Simulation summary

When neutral C<sub>i</sub> in NbTa<sub>3</sub>Hf<sub>2</sub>C<sub>6</sub> (space group No. 2) (24-atom host supercell, chemical potentials taken from the elemental phases) is calculated with DFT-LDA (remark: doubtful: it includes the strain energy of another functional's geometry), the E<sub>form</sub> is 4.66 eV.

We ran GGA-PBEsol on neutral Nb<sub>Pd</sub> (site 3 of 4) in Pd<sub>9</sub>Nb<sub>2</sub>Y (space group No. 123) (24-atom host supercell, chemical potentials taken from the elemental phases) and found that its E<sub>form</sub> is 0.03 eV.

When neutral Li<sub>i</sub> in matlockite-type yttrium oxide chloride (24-atom host supercell, chemical potentials taken from the elemental phases) is calculated with r²SCAN+rVV10 (remark: doubtful: it includes the strain energy of another functional's geometry), the E<sub>form</sub> is 2.54 eV.

When neutral Ga<sub>Mn</sub> (11-fold site) in Ga<sub>4</sub>Mn<sub>3</sub> (space group No. 166) (Ga-rich limit, 28-atom supercell) is calculated with PET-OMat-S (machine-learned potential), the E<sub>form</sub> is 0.38 eV.

When neutral Pt<sub>Ni</sub> in Al<sub>4</sub>Ni<sub>2</sub>PtCo (space group No. 139) (32-atom host supercell, chemical potentials taken from the elemental phases) is calculated with GGA-PBEsol, the E<sub>form</sub> is -0.61 eV.

When neutral Al<sub>i</sub> in AlIn<sub>4</sub>P<sub>4</sub>Sb (space group No. 8) (30-atom host supercell, chemical potentials taken from the elemental phases) is calculated with SCAN+rVV10 (remark: doubtful: it includes the strain energy of another functional's geometry), the E<sub>form</sub> is 2.34 eV.

When neutral F<sub>i</sub> in GaIn<sub>4</sub>N<sub>5</sub> (space group No. 160) (30-atom host supercell, chemical potentials taken from the elemental phases) is calculated with rVV10 (remark: doubtful: it includes the strain energy of another functional's geometry), the E<sub>form</sub> is -0.87 eV.

We ran HSE on neutral Vac<sub>Ir</sub> in BiIrSc (space group No. 216) (24-atom host supercell, chemical potentials taken from the elemental phases) (remark: doubtful: it includes the strain energy of another functional's geometry) and found that its E<sub>form</sub> is 1.13 eV.

We ran r²SCAN+D3(BJ)-ATM on neutral Rh<sub>i</sub> in RhLiNa<sub>2</sub>Cl<sub>6</sub> (space group No. 146) (30-atom host supercell, chemical potentials taken from the elemental phases) (remark: doubtful: it includes the strain energy of another functional's geometry) and found that its E<sub>form</sub> is 2.14 eV.

We ran HSE on neutral Vac<sub>W</sub> in WTaSe<sub>4</sub> (space group No. 51) (24-atom host supercell, chemical potentials taken from the elemental phases) (remark: doubtful: it includes the strain energy of another functional's geometry) and found that its E<sub>form</sub> is 3.75 eV.

When neutral Ti<sub>Fe</sub> in Al<sub>2</sub>Pt<sub>2</sub>FeMnTi<sub>2</sub> (space group No. 115) (32-atom host supercell, chemical potentials taken from the elemental phases) is calculated with r²SCAN (remark: doubtful), the E<sub>form</sub> is 0.12 eV.

When neutral Cr<sub>i</sub> in CrBiF<sub>6</sub> (space group No. 148) (32-atom host supercell, chemical potentials taken from the elemental phases) is calculated with r²SCAN (remark: doubtful), the E<sub>form</sub> is 1.81 eV.

When neutral H<sub>i</sub> in Pt<sub>2</sub>S<sub>2</sub>SeTe (space group No. 156) (36-atom host supercell, chemical potentials taken from the elemental phases) is calculated with HSE06+D3(BJ) (remark: doubtful: it includes the strain energy of another functional's geometry), the E<sub>form</sub> is 0.48 eV.

When neutral Vac<sub>Al</sub> (next to 2 Al) in Al<sub>3</sub>CuY<sub>3</sub> (space group No. 2) (28-atom host supercell, chemical potentials taken from the elemental phases) is calculated with GGA-PBEsol, the E<sub>form</sub> is 1.85 eV.

We ran PET-OMat-S (machine-learned potential) on neutral Vac<sub>Sc</sub> in ZnPt<sub>2</sub>Sc (space group No. 139) (32-atom host supercell, chemical potentials taken from the elemental phases) and found that its E<sub>form</sub> is 3.36 eV.

When neutral As<sub>Al</sub> in AlIn<sub>3</sub>As<sub>4</sub> (space group No. 156) (32-atom host supercell, chemical potentials taken from the elemental phases) is calculated with DFT-LDA (remark: doubtful: it includes the strain energy of another functional's geometry), the E<sub>form</sub> is 1.75 eV.

When neutral Va<sub>Au</sub> in AuCo<sub>2</sub>V<sub>2</sub> (space group No. 127) (30-atom host supercell, chemical potentials taken from the elemental phases) is calculated with r²SCAN+rVV10 (remark: doubtful: it includes the strain energy of another functional's geometry), the E<sub>form</sub> is 2.21 eV.

When a neutral Hf vacancy in Hf3PdNiAuAl3 (space group P3) (27-atom cell, from the pure elements) is calculated with SevenNet-0 (machine-learned potential), the E<sub>form</sub> is 2.06 eV.

When neutral Vac<sub>Zn</sub> (site 1 of 2) in ZnCd<sub>2</sub>Te<sub>3</sub> (space group No. 6) (24-atom host supercell, chemical potentials taken from the elemental phases) is calculated with DFT-LDA (remark: doubtful: it includes the strain energy of another functional's geometry), the E<sub>form</sub> is 2.45 eV.

We ran r²SCAN on neutral Au<sub>Bi</sub> (next to 6 Au and 1 Ge) in Au<sub>4</sub>GeBi<sub>2</sub> (space group No. 11) (28-atom host supercell, chemical potentials taken from the elemental phases) (remark: doubtful: it includes the strain energy of another functional's geometry) and found that its E<sub>form</sub> is 0.17 eV.

We ran GGA-PBEsol on neutral Pb<sub>i</sub> in Pb<sub>2</sub>MgS<sub>2</sub>Se (space group No. 139) (30-atom host supercell, chemical potentials taken from the elemental phases) and found that its E<sub>form</sub> is 2.55 eV.

When a neutral H interstitial in In3BN4 (space group P-43m) (64-atom cell, from the pure elements) is calculated with PET-OMAD-S (machine-learned potential), the E<sub>form</sub> is -0.88 eV.

When a neutral P vacancy in BaPdP (space group P213) (24-atom cell, from the pure elements) is calculated with AM05 (remark: doubtful: it includes the strain energy of another functional's geometry), the E<sub>form</sub> is 2.93 eV.

When neutral Ge<sub>Sn</sub> in Sn<sub>2</sub>HfGeO<sub>8</sub> (space group No. 71) (24-atom host supercell, chemical potentials taken from the elemental phases) is calculated with SevenNet-l3i5 (machine-learned potential), the E<sub>form</sub> is 0.56 eV.

We ran HSE on a neutral Lu-on-Ir antisite in Lu2Ir2O7 (space group Fd-3m) (44-atom cell, from the pure elements) (remark: doubtful: it includes the strain energy of another functional's geometry) and found that its E<sub>form</sub> is -6.40 eV.

We ran r²SCAN on a neutral B interstitial in Al2BAs3 (space group Imm2) (30-atom cell, from the pure elements) and found that its E<sub>form</sub> is 2.27 eV.

When neutral Na<sub>i</sub> in WNaCs<sub>2</sub>F<sub>6</sub> (space group No. 225) (30-atom host supercell, chemical potentials taken from the elemental phases) is calculated with PET-MAD-S 1.6 (machine-learned potential), the E<sub>form</sub> is 1.38 eV.

When a neutral Pt vacancy (3-fold site) in Ca3Pt4Si2 (space group C2/m) (27-atom cell, from the pure elements) is calculated with r²SCAN+SOC (remark: doubtful: it includes the strain energy of another functional's geometry), the E<sub>form</sub> is 2.14 eV.

We ran r²SCAN on neutral Vac<sub>Ge</sub> (4-fold site) in AlNi<sub>4</sub>Sr<sub>2</sub>Ge<sub>3</sub> (space group No. 115) (30-atom host supercell, chemical potentials taken from the elemental phases) and found that its E<sub>form</sub> is 2.70 eV.

When neutral Sn<sub>i</sub> in SnLi<sub>2</sub>GeS<sub>4</sub> (space group No. 8) (32-atom host supercell, chemical potentials taken from the elemental phases) is calculated with GGA-PBEsol, the E<sub>form</sub> is 1.93 eV.

When neutral Vac<sub>W</sub> (next to 3 C and 3 N) in WTiCN (space group No. 143) (36-atom host supercell, chemical potentials taken from the elemental phases) is calculated with MACE-MPA-0 (machine-learned potential), the E<sub>form</sub> is 3.44 eV.

We ran PET-MAD-S 1.6 (machine-learned potential) on neutral Sn<sub>Au</sub> in SnAuSb (space group No. 216) (24-atom host supercell, chemical potentials taken from the elemental phases) and found that its E<sub>form</sub> is 1.11 eV.